| compound | symmetry | case | method | remark | result | lab value |
|---|---|---|---|---|---|---|
| C₄S₆ | P2₁/c, no. 14 | - | rVV10 | - | m_h* (harmonic average over directions) 1.812 m_e | - |
| Li₄Nb₄SO₇ | Cm, no. 8 | biaxial ε_∥ = +0.75%, (001) plane | r2SCAN | - | m_h* (harmonic average over directions) 0.724 m_e; E(ε) − E(0) 0.926 meV/atom; average of the two in-plane principal stresses (tension taken as positive) 2.344 GPa | - |
| wurtzite zinc(II) selenide | P6₃mc, no. 186 | -3% axial strain in the [11-20] direction | LDA | - | m_h* (harmonic average over directions) 0.243 m_e; E(ε) − E(0) 5.462 meV/atom; tension-positive uniaxial stress -2.693 GPa | unstrained ZnSe (zincblende, F-43m): hole mass = 0.6 m_e (300 K) |
| carbon dioxide | C222₁, no. 20 | - | PBEsol | doubtful | m_h* (harmonic average over directions) 2.253 m_e | - |
| sulfur(IV) oxide | Aea2, no. 41 | at 3 GPa | LDA | - | m_h* (harmonic average over directions) 1.305 m_e | - |
| Ca₄Sn₂S₃O₅ | Pm, no. 6 | biaxial ε_∥ = +1%, (001) plane | r2SCAN | doubtful | m_h* (harmonic average over directions) 0.877 m_e | - |
| Sc2Al2B3N7 | Imm2 | on the lattice of Ga2Al2B3N7 | PBEsol | doubtful | m_h* (harmonic average over directions) 1.442 m_e | - |
| Ruddlesden-Popper Ba₂ZrO₄ | I4/mmm, no. 139 | - | r2SCAN | - | m_h* (harmonic average over directions) 1.591 m_e | - |
| NaMnPO₅ | P-1, no. 2 | - | PBEsol | doubtful | m_h* (harmonic average over directions) 1.332 m_e | - |
| Pb₄GeSe₅ | I4, no. 79 | - | PBEsol | - | m_h* (harmonic average over directions) 0.309 m_e | - |
| vanadium(III) borate | R-3, no. 148 | - | r2SCAN | not the ground state; doubtful | m_h* (harmonic average over directions) 3.776 m_e | - |
| C₅H₄N₂O₃Te₂ | P-1, no. 2 | - | r²SCAN+D4 | - | m_h* (harmonic average over directions) 2.613 m_e | - |
| C₇H₈N₄Te | P2₁, no. 4 | biaxial ε_∥ = -1%, (010) plane | HSE06+D3 | doubtful | m_h* (harmonic average over directions) 8.291 m_e | - |
| Ba₂BiSbO₆ | R-3, no. 148 | - | PBEsol | - | m_h* (harmonic average over directions) 0.853 m_e | - |
| Al₄GaNP₄ | Imm2, no. 44 | -1% axial strain in the [001] direction | PBEsol | - | m_h* (harmonic average over directions) 0.445 m_e; E(ε) − E(0) 0.481 meV/atom; tension-positive uniaxial stress -0.811 GPa | - |
| InAl₄As₄Sb | I-4m2, no. 119 | biaxial ε_∥ = +1.6%, (001) plane | r2SCAN | - | m_h* (harmonic average over directions) 0.220 m_e; E(ε) − E(0) 4.000 meV/atom; average of the two in-plane principal stresses (tension taken as positive) 1.574 GPa | - |
| Pb₆CdTe₇ | I4/mmm, no. 139 | - | r2SCAN | - | m_h* (harmonic average over directions) 0.224 m_e | - |
| cuprous sulfate | P2/c, no. 13 | - | r²SCAN+D3(BJ) | - | m_h* (harmonic average over directions) 1.775 m_e | - |
| K₂SeCl₂Br₄ | I4/m, no. 87 | - | TM | doubtful | m_h* (harmonic average over directions) 1.295 m_e | - |
| C₈H₆N₂S₆ | P2₁/c, no. 14 | at 2 GPa | LDA | - | m_h* (harmonic average over directions) 0.914 m_e | - |
| C14H14Cl2N2OZn | P-1 | - | r2SCAN | doubtful | m_h* (harmonic average over directions) 1.995 m_e | - |
| PbSnSSe | Pmm2, no. 25 | - | LDA | - | m_h* (harmonic average over directions) 0.139 m_e | - |
| Y₃NbO₇ | Pnma, no. 62 | - | r²SCAN+D3(BJ)-ATM | - | m_h* (harmonic average over directions) 2.934 m_e | - |
| MgZn₅Te₆ | P3m1, no. 156 | - | WC | - | m_h* (harmonic average over directions) 0.236 m_e | - |